Simulation summary

When an O_i-O_i pair in HfO2 (Pca21, no. 29) (charge +1, spin 1/2, about C1 symmetry, nucleus: O with 1 O at 1.32 Å and 2 Hf at 2.15 to 2.18 Å, part of the defect and with the most spin) is calculated with DD-PBE0 on HSE06 geometries (remark: this charge is never the stable one; the electron may be partly the host's own; the sign means little, as η is near 1), the ¹⁷O nuclear quadrupole coupling e²Qq/h is 12.8 MHz.
We ran r2SCAN on HSE06 geometries on Sr on Zr's site next to a vacancy of O in monoclinic ZrO2 (P21/c) (charge +1, spin 1/2, on the O site with 3 Zr at a mean 2.09 Å, about C1 symmetry, nucleus: O with 4 Zr at 2.17 to 2.27 Å, 2.82 Å from the atom with the most spin) (remark: this charge is never the stable one) and found that its ¹⁷O nuclear quadrupole coupling e²Qq/h is -0.93 MHz and its ∫(ρ↑ − ρ↓) dV over the atom's Voronoi cell is 0.024 electrons.
When Ti on Mg's site next to a vacancy of Mg in MgO (Fm-3m) (charge +2, spin 1, about C2v symmetry, nucleus: O with 5 Mg at 2.04 to 2.07 Å, 3.03 Å from the atom with the most spin, mean of 2 alike) is calculated with r2SCAN on HSE06 geometries (remark: HSE06, which gave the structure, may spread the hole too far), the ¹⁷O nuclear quadrupole coupling e²Qq/h is -2.09 MHz and the ∫(ρ↑ − ρ↓) dV over the atom's Voronoi cell is 0.169 electrons.
We ran r2SCAN on HSE06 geometries on a H_i-Zn_Al pair in α-Al2O3 (charge +2, spin 1, about C1 symmetry, nucleus: O with 3 Al at 1.91 to 2.00 Å, with the most spin) and found that its ¹⁷O nuclear quadrupole coupling e²Qq/h is -10.9 MHz and its ∫(ρ↑ − ρ↓) dV over the atom's Voronoi cell is 0.719 electrons.
We ran r2SCAN on HSE06 geometries on a V_Ge-Hf_Ge pair in alpha-quartz GeO2 (P3121, no. 152) (charge -1, spin 1/2, about C1 symmetry, nucleus: O with 1 Ge at 1.70 Å and 1 Hf at 2.10 Å, part of the defect, 2.51 Å from the atom with the most spin) and found that its ¹⁷O nuclear quadrupole coupling e²Qq/h is -6.62 MHz and its ∫(ρ↑ − ρ↓) dV over the atom's Voronoi cell is 0.035 electrons.
We ran r2SCAN on HSE06 geometries on a Li_i-Fe_Ga pair in monoclinic Ga2O3 (charge +1, spin 5/2, on the Ga site with 6 O at a mean 2.00 Å, about C1 symmetry, nucleus: O with 3 Ga at 1.87 to 2.08 Å and 1 Fe at 2.11 Å, 2.11 Å from the atom with the most spin) and found that its ¹⁷O nuclear quadrupole coupling e²Qq/h is -2.44 MHz and its ∫(ρ↑ − ρ↓) dV over the atom's Voronoi cell is 0.087 electrons.
We ran r2SCAN on HSE06 geometries on C on O's site next to Sr on Hf's site in HfZrO4 (Pc) (polar orthorhombic phase, Hf and Zr in alternate (001) planes, charge +1, spin 1/2, on the O site with 2 Hf and 2 Zr at a mean 2.19 Å, about C1 symmetry, nucleus: O with 1 Hf at 2.06 Å, 2 Zr at 2.11 to 2.26 Å and 1 Sr at 2.45 Å, 2.78 Å from the atom with the most spin) (remark: this charge is never the stable one; the sign means little, as η is near 1) and found that its ¹⁷O nuclear quadrupole coupling e²Qq/h is 1.51 MHz.
When a Sn_Si-S_O pair in low quartz (SiO2) (charge -1, spin 1/2, about C1 symmetry, nucleus: O with 1 Si at 1.57 Å and 1 Sn at 2.00 Å, 2.0 Å from the atom with the most spin) is calculated with r2SCAN on HSE06 geometries, the ¹⁷O nuclear quadrupole coupling e²Qq/h is -4.78 MHz and the ∫(ρ↑ − ρ↓) dV over the atom's Voronoi cell is 0.008 electrons.
We ran r2SCAN on HSE06 geometries on Ga on In's site next to interstitial O in bixbyite In2O3 (Ia-3) (charge +1, spin 1/2, on the In site with 6 O at a mean 2.19 Å, about C1 symmetry, nucleus: O with 1 O at 1.32 Å and 2 In at 2.23 Å, 1.32 Å from the atom with the most spin) and found that its ¹⁷O nuclear quadrupole coupling e²Qq/h is -14.5 MHz and its ∫(ρ↑ − ρ↓) dV over the atom's Voronoi cell is 0.344 electrons.
We ran r2SCAN on HSE06 geometries on a Ti_Hf-P_Si pair in hafnon (HfSiO4) (charge -2, spin 1/2, about C1 symmetry, nucleus: O with 1 P at 1.56 Å and 1 Hf at 2.07 Å, 2.75 Å from the atom with the most spin) and found that its ¹⁷O nuclear quadrupole coupling e²Qq/h is -5.55 MHz and its ∫(ρ↑ − ρ↓) dV over the atom's Voronoi cell is 0.018 electrons.
We ran r2SCAN on HSE06 geometries on the point defect Co_Ti in anatase TiO2 (I41/amd, no. 141) (charge -2, spin 3/2, about C2 symmetry, nucleus: O with 2 Ti at 1.86 to 1.87 Å and 1 Co at 2.13 Å, 2.13 Å from the atom with the most spin, mean of 2 alike) and found that its ¹⁷O nuclear quadrupole coupling e²Qq/h is 1.20 MHz and its ∫(ρ↑ − ρ↓) dV over the atom's Voronoi cell is 0.053 electrons.
When the point defect Cd_Sn in rutile SnO2 (P42/mnm, no. 136) (charge 0, spin 1, about D2h symmetry, nucleus: O with 2 Sn at 2.04 to 2.05 Å and 1 Cd at 2.15 Å, with the most spin, mean of 4 alike) is calculated with r2SCAN on HSE06 geometries, the ¹⁷O nuclear quadrupole coupling e²Qq/h is 8.08 MHz and the ∫(ρ↑ − ρ↓) dV over the atom's Voronoi cell is 0.248 electrons.